DFT results

Nb14WGa [P4/mmm, No. 123] was studied in r2SCAN, where its energy of formation equals -0.04 eV per atom. Within r2SCAN+rVV10, GePH [Cmc2_1, No. 36] is found to have an energy of formation of 0.05 eV per atom. Sr4AlSb4 [P4_2/nmc, No. 137] was studied in r2SCAN+rVV10, where its energy of formation equals -1.05 eV per atom. Within r2SCAN, Ca2MgPtO6 [C2/m, No. 12] is found to have an energy of formation of -2.09 eV per atom. Within r2SCAN, YPd4Ag [F-43m, No. 216] is found to have an energy of formation of -0.56 eV per atom. Within r2SCAN, Mg5Zn2In [I4/mcm] is found to have an energy of formation of -0.07 eV per atom. TaV5C3 [C2/m, No. 12] was studied in r2SCAN, where its energy of formation equals -0.48 eV per atom. Within r2SCAN+U, Na3Li3MnCl8 [R-3m] is found to have an energy of formation of -1.98 eV per atom. Within r2SCAN+rVV10, CsNbS4 [C2/c, No. 15] is found to have an energy of formation of -1.06 eV per atom. TaNb4V [P4/mmm] was studied in r2SCAN, where its energy of formation equals 0.02 eV per atom. Within r2SCAN, LaYPd4Ga2 [Pmc2_1, No. 26] is found to have an energy of formation of -0.90 eV per atom. Tl2SmHoS4 [P2/m, No. 10] was studied in r2SCAN+rVV10, where its energy of formation equals -1.72 eV per atom. LaMg3Al2 [Immm] was studied in r2SCAN, where its energy of formation equals -0.18 eV per atom. Within r2SCAN, Sc8AsP3Se4 [R-3m, No. 166] is found to have an energy of formation of -1.83 eV per atom. CaCu9Sn4 [I4/mcm, No. 140] was studied in r2SCAN, where its energy of formation equals -0.12 eV per atom. Ni5ZnAl2 [I4/mmm, No. 139] was studied in r2SCAN, where its energy of formation equals -0.40 eV per atom. NaInSn2Br6 [P1, No. 1] was studied in r2SCAN+rVV10, where its energy of formation equals -0.96 eV per atom. Within r2SCAN, Y2PdAu [Amm2, No. 38] is found to have an energy of formation of -0.94 eV per atom. Within r2SCAN, SrAl2Ge2 [I4/mmm, No. 139] is found to have an energy of formation of -0.41 eV per atom. Within r2SCAN, IrPtGa2 [P4/mmm] is found to have an energy of formation of -0.47 eV per atom. Within r2SCAN, CaRu2SiP [I4mm, No. 107] is found to have an energy of formation of -0.94 eV per atom. TiCo2Au [P4/mmm, No. 123] was studied in r2SCAN, where its energy of formation equals -0.17 eV per atom. Within r2SCAN, SrIn8 [I4/mmm, No. 139] is found to have an energy of formation of -0.18 eV per atom. HfZr2Cu3Al3 [Amm2, No. 38] was studied in r2SCAN, where its energy of formation equals -0.47 eV per atom. MgZnGa [C2/m] was studied in r2SCAN, where its energy of formation equals -0.12 eV per atom. Sc2CuAu [P4/mmm, No. 123] was studied in r2SCAN, where its energy of formation equals -0.56 eV per atom. Within r2SCAN, Sc6CSe2 [P2_1/c, No. 14] is found to have an energy of formation of -0.98 eV per atom. MnNi4 [I4/m, No. 87] was studied in r2SCAN, where its energy of formation equals -0.11 eV per atom. LiEuCu2F8 [I422] was studied in r2SCAN+U, where its energy of formation equals -2.78 eV per atom. Within r2SCAN, PrCuS2 [P2_1/c, No. 14] is found to have an energy of formation of -1.60 eV per atom. Within r2SCAN+rVV10, Pt2VS6 [P-1] is found to have an energy of formation of -0.59 eV per atom. Within r2SCAN, Sr2Ir2InSn3 [Cm, No. 8] is found to have an energy of formation of -0.59 eV per atom.